When a carbon interstitial in Ni3Cu [No. 139] is calculated with r²SCAN, the binding energy (BE) of one additional C atom is -0.88 eV, the V(host + one C atom) − V(host) is 7.5 Å3 and the M_tot(host cell + one C atom) − M_tot(host cell) is -2.29 μB.
We ran r²SCAN on interstitial C in Sr2Fe2OSe2F2 [I4/mmm] and found that its binding energy (BE) of one additional C atom is -3.73 eV, its V(host + one C atom) − V(host) is 17.9 Å3 and its M_tot(host cell + one C atom) − M_tot(host cell) is 2 μB.
We ran r²SCAN on a carbon interstitial in Co24Pt5 [No. 217] and found that its binding energy (BE) of one additional C atom is -1.15 eV, its V(host + one C atom) − V(host) is 4.2 Å3 and its M_tot(host cell + one C atom) − M_tot(host cell) is -1.21 μB.
We ran r²SCAN on a carbon interstitial in Ta6Al7 [No. 166] and found that its binding energy (BE) of one additional C atom is -0.99 eV, its V(host + one C atom) − V(host) is 9.6 Å3 and its M_tot(host cell + one C atom) − M_tot(host cell) is 0.00 μB.
We ran r²SCAN on a carbon interstitial in Zr4CuN2 [No. 63] and found that its binding energy (BE) of one additional C atom is -0.28 eV, its V(host + one C atom) − V(host) is 6.3 Å3 and its M_tot(host cell + one C atom) − M_tot(host cell) is 0.00 μB.
When interstitial C in PtB [R-3m] is calculated with GGA-PBEsol, the binding energy (BE) of one additional C atom is -2.92 eV, the V(host + one C atom) − V(host) is 12.0 Å3 and the M_tot(host cell + one C atom) − M_tot(host cell) is 0.00 μB.
We ran r²SCAN on a carbon interstitial in dicalcium stannate [No. 55] and found that its binding energy (BE) of one additional C atom is -4.78 eV, its V(host + one C atom) − V(host) is 18.4 Å3 and its M_tot(host cell + one C atom) − M_tot(host cell) is 0.00 μB.
When a carbon self-interstitial in Hf5CN4 [No. 166] is calculated with r²SCAN (remark: with one N atom pushed out of its site), the binding energy (BE) of one additional C atom is -3.77 eV and the V(host + one C atom) − V(host) is 11.7 Å3.
We ran r2SCAN+rVV10 on a carbon interstitial in MgHg2Te3 [No. 9] and found that its binding energy (BE) of one additional C atom is -4.90 eV, its V(host + one C atom) − V(host) is 12.0 Å3 and its M_tot(host cell + one C atom) − M_tot(host cell) is 2 μB.
When a carbon interstitial in dinickel boride [No. 140] is calculated with r²SCAN, the binding energy (BE) of one additional C atom is -2.49 eV, the V(host + one C atom) − V(host) is 10.4 Å3 and the M_tot(host cell + one C atom) − M_tot(host cell) is 0.00 μB.
We ran r²SCAN on a carbon interstitial in Ni2Pt3 [No. 2] and found that its binding energy (BE) of one additional C atom is -1.52 eV, its V(host + one C atom) − V(host) is 6.1 Å3 and its M_tot(host cell + one C atom) − M_tot(host cell) is -2.82 μB.
We ran r2SCAN+rVV10 on a carbon interstitial in ordered CdTe0.2Se0.8 [No. 156] (remark: with the framework broken) and found that its binding energy (BE) of one additional C atom is -5.05 eV.
When a carbon interstitial in Sc6IrO12 [No. 148] is calculated with r²SCAN (remark: with the framework broken), the binding energy (BE) of one additional C atom is 0.17 eV.
When interstitial C in C54 TiSi2 [Fddd] is calculated with r²SCAN, the binding energy (BE) of one additional C atom is -2.06 eV, the V(host + one C atom) − V(host) is 2.5 Å3 and the M_tot(host cell + one C atom) − M_tot(host cell) is 0.00 μB.
When a carbon interstitial in MgZr3O [No. 63] is calculated with r²SCAN, the binding energy (BE) of one additional C atom is 0.90 eV, the V(host + one C atom) − V(host) is 2.8 Å3 and the M_tot(host cell + one C atom) − M_tot(host cell) is 0.00 μB.
When a carbon interstitial in Ca3Ga2Sn2 [No. 71] is calculated with r²SCAN, the binding energy (BE) of one additional C atom is -2.20 eV, the V(host + one C atom) − V(host) is 3.9 Å3 and the M_tot(host cell + one C atom) − M_tot(host cell) is 0.00 μB.
We ran r2SCAN+rVV10 on a carbon interstitial in AgSn2Sb3 [No. 9] (remark: with the framework broken) and found that its binding energy (BE) of one additional C atom is -3.82 eV.
When interstitial C in alpha-MgPd3 [I4/mmm] is calculated with r²SCAN, the binding energy (BE) of one additional C atom is -0.20 eV, the V(host + one C atom) − V(host) is 9.1 Å3 and the M_tot(host cell + one C atom) − M_tot(host cell) is 0.00 μB.
When a carbon interstitial in Fe9Co7 [No. 221] is calculated with r²SCAN, the binding energy (BE) of one additional C atom is -2.18 eV, the V(host + one C atom) − V(host) is 7.7 Å3 and the M_tot(host cell + one C atom) − M_tot(host cell) is -1.47 μB.
When interstitial C in HfTaN [P4/nmm] is calculated with r²SCAN, the binding energy (BE) of one additional C atom is 0.36 eV, the V(host + one C atom) − V(host) is 5.4 Å3 and the M_tot(host cell + one C atom) − M_tot(host cell) is 0.00 μB.
We ran r2SCAN+rVV10 on a carbon interstitial in Sc3SbTe2 [No. 71] and found that its binding energy (BE) of one additional C atom is -1.50 eV, its V(host + one C atom) − V(host) is 17.5 Å3 and its M_tot(host cell + one C atom) − M_tot(host cell) is 0.00 μB.
We ran r²SCAN on a carbon interstitial in Sr3Sn5 [No. 63] and found that its binding energy (BE) of one additional C atom is -2.57 eV, its V(host + one C atom) − V(host) is -1.2 Å3 and its M_tot(host cell + one C atom) − M_tot(host cell) is 0.00 μB.
When a carbon self-interstitial in Sc4C3 [No. 220] is calculated with r²SCAN (remark: may include the filling of a band), the binding energy (BE) of one additional C atom is -1.19 eV.
We ran r²SCAN on a carbon interstitial in TaGe [No. 198] and found that its binding energy (BE) of one additional C atom is -2.30 eV, its V(host + one C atom) − V(host) is 7.8 Å3 and its M_tot(host cell + one C atom) − M_tot(host cell) is 0.00 μB.